CsZnAs [C2/m], P substitutional on As, 1/12 substitution
functional: MACE-MPA-0 (machine-learned potential)
energy of substitution: 0.17 eV

magnesium iodide [R3̄m], sheet, 2 layers thick
functional: rVV10
cleaving energy: 0.27 J/m^2

Ag₅Al₇ [Pm], neutral vacancy on the Ag sublattice (site 3 of 4), 24-atom simulation cell
functional: DFT-r2SCAN
average outward displacement of the defect's nearest neighbors: -0.054 Å
maximum atomic displacement in the host lattice: 0.111 Å

V2Ru2Ga [Cmcm], (001) surface, 8.3 Å film
functional: DFT-r2SCAN
workfunction: 4.80 eV

Ba₃OsRu₂Rh₃P₆ [F222]
functional: PET-MAD-S 1.6 (machine-learned potential)
G_H: 45.91 GPa
Hill-averaged Young's modulus: 117.0 GPa
maximum zone-centre phonon frequency ω_max of the modelled cell: 395.6 cm-1
BaRuRhP₂–BaOsRhP₂ mixing energy (I4̄m2 endmembers as reference): -0.989 meV per atom
ν_VRH: 0.274
longitudinal sound velocity v_l (polycrystalline): 4.537 km s⁻¹

GeSi₅ [R32]
functional: DFT-PBEsol
V/N: 20.4 Å³/atom

Ti₃VTe₆ [R3̄], Hf substitutional on Ti (6-fold site), 1/12 substitution
functional: DFT-PBEsol
a: 6.593 Å
lattice parameter c: 18.82 Å
average nearest-neighbor distance at the 6-coordinate dopant site: 2.811 Å
ΔV_atom/V_atom: 1.018 %

Ta₃Nb₅Pb [Imm2]
functional: DFT-r2SCAN
V/N: 18.7 Å³/atom

YMn₂GeSi [I4mm]
functional: MACE-MPA-0 (machine-learned potential)
formation energy from the elements: -0.59 eV per atom

MnCoPt₂Ni₂ [P2/m], (001)-oriented surface, slab thickness = 19.0 Å
functional: HISS
remark: doubtful: it includes the strain energy of another functional's geometry
surface energy γ: 1.36 J/m^2

NaCl-type gadolinium bismuthide, (001)-oriented surface, slab thickness = 15.7 Å
functional: DFT-HSE06
net magnetic moment μ: 3.51 μB per atom

TiNbWRu [Pmmm], neutral antisite Ru on the W sublattice, 32-atom simulation cell
functional: mBEEF
average DOS within approximately ±0.4 eV of the Fermi level: 0.544 states/eV per atom

ordered Mg₀.₇₅Hg₀.₂₅Te [P4̄3m]
functional: DFT-HSE06
formation energy from the elements: -0.84 eV per atom

Zn8S5SeTe2 [P3m1], neutral S-on-Te antisite (site 1 of 2), 64-atom cell, from the pure elements
functional: OFR2
remark: doubtful: it includes the strain energy of another functional's geometry
formation energy: -0.90 eV

ordered Sn₀.₅Ge₀.₂₅Si₀.₂₅ [P2₁/m], (010)-oriented surface, H-terminated 6.4 Å slab
functional: WC
valence band maximum below the vacuum level: 4.57 eV

Hf4CN3 [P-3m1], (10-10) surface, 13.6 Å film
functional: DFT-HSE06
computed band gap: 0.00 eV